Computed values

rev-vdW-DF2//r2SCAN+rVV10 run on amorphous InGaZnO4 with 6.9 OH groups per square nanometer, reaction O-H* + O-SiH2(NHtBu)* → (O)2SiH2* + tBuNH2 (later ligand exchange; following O-H* + SiH2(NHtBu)2 → O-SiH2(NHtBu)* + tBuNH2; the grafted Si is bonded to one O of the surface), surface supercell of 1.16 nm² (remark: not checked against measurements; may be largely strain; one patch of a glass that a learned potential made) finished: ΔE(ads. products), pre-desorption reaction energy = 0.56 eV
ωB97M-V//r2SCAN+rVV10 run on SiO2(101) (α-cristobalite, 4.9 NH2/nm²), reaction N-H* + Sn(NMe2)4 → N-Sn(NMe2)3* + HNMe2 (first ligand exchange), surface supercell of 1.63 nm² (remark: r2SCAN+rVV10 missed its lab check on barriers; the surface is metastable, as it has a lower form) finished: Ea (relative to the adsorbed state) = 0.77 eV, ETS − E(separated reactants) = -0.13 eV, activation energy of the reverse reaction starting from the adsorbed products = 0.68 eV, overall barrier height, largest energy difference between any state and a later, higher one, counting desorption = 0.77 eV
RPBE//rev-vdW-DF2 run on cyclo[CH2CH2CH2CH2CH2CH2] adsorbed on Ru(10-11) (remark: the same calculation in rev-vdW-DF2 missed its lab check) finished: binding energy to the surface (negative if bound) = 0.28 eV, ΔEf [CH4(g)/H2(g) reference] = 4.99 eV
transition-state theory on optB88-vdW//r2SCAN+rVV10 run on amorphous HfO2 surface bearing 6.7 OH groups per nm², reaction O-H* + SiMe(NMe2)3 → O-SiMe(NMe2)2* + HNMe2 (SiMe(NMe2)3 = tris(dimethylamino)(methyl)silane), 1.19 nm² slab cell, gas phase at 10 Pa (remark: not checked against measurements; one patch of a glass that a learned potential made) finished: Arrhenius activation energy for desorption of the gaseous product at 250 °C = 0.54 eV, log10[k_des(product) (s⁻¹)] at 250 °C = 10.7
rev-vdW-DF2 on r2SCAN+rVV10 geometries run on amorphous Al2O3, one He atom, at one cell's lowest site, centred 2.34 Å from the nearest atom of the undisturbed glass, closest contact He to Al 2.36 Å (remark: not checked against measurements; a learned potential made the glass) finished: incorporation energy relative to the isolated gas species (negative if bound) = 0.29 eV
HISS run on diamond cubic Si (space group No. 227), N at an interstitial site next to a substitutional Sb dopant (N(i)–Sb(Si)), total magnetization (μB): 1 for q = +1, 0 for q = 0 finished: mass-weighted displacement ΔQ between charge states +1 and 0 = 4.88 amu^½ Å, maximum ionic displacement between the +1 and 0 charge states = 0.33 Å